{"compound": "In on the As site near the interface of HfO2 on In-terminated InAs(001)", "system": "5.0 Å into the InAs from interface 2, the lower cation-terminated (001) face of InAs against HfO2, at a site bonded to 4 In", "method": "TASK", "remark": "one site in one model; the same calculation in HSE06 missed its lab check", "ε(+1/0) − E_VBM, InAs [eV]": 0.12, "ε(0/-1) − E_VBM, InAs [eV]": 0.40}
{"compound": "an As vacancy near the interface of Al2O3 on In-terminated InAs(001)", "system": "5.1 Å into the InAs from interface 1, the upper cation-terminated (001) face of InAs against Al2O3, at a site bonded to 4 In", "method": "HSE", "remark": "one site in one model; one charge is only metastable; the defect moves or rebonds away from this site; this method missed its lab check", "ε(-1/-3) − E_VBM, InAs [eV]": 1.08, "EC − Et (-1/-3, InAs) [eV]": -0.84, "thermodynamic charge-state transition energy (-1/-3) measured from the valence band top of amorphous Al2O3 [eV]": 3.44, "(-1/-3) charge transition level below the CBM of amorphous Al2O3 [eV]": 2.00, "ε(-2/-3) − E_VBM, InAs [eV]": 1.06, "EC − Et (-2/-3, InAs) [eV]": -0.81}